compound, system, functional, remark, binding energy against the free atom (positive if bound) [eV]
"single Ir adatom on Si(100)-(2×1), with one OH and one H on each dimer, and every OH on the same side of the row", reactive adsorption included, HSE06+D3(BJ)//r2SCAN+rVV10, "the same calculation in r2SCAN+rVV10 missed its lab check; an atom lies within the surface; it reacts with the surface, and a lower structure may well be missing", 5.73
single Mo adatom on monolayer h-BN, no reaction with the surface, r2SCAN+rVV10, this method missed its lab check, 0.25
Sn monomer on monolayer WSe₂, no reaction with the surface, HSE06+D3(BJ)//r2SCAN+rVV10, the same calculation in r2SCAN+rVV10 missed its lab check, 1.20
single Rh atom adsorbed on graphene, no reaction with the surface, rev-vdW-DF2, the same calculation in r2SCAN+rVV10 missed its lab check, 1.89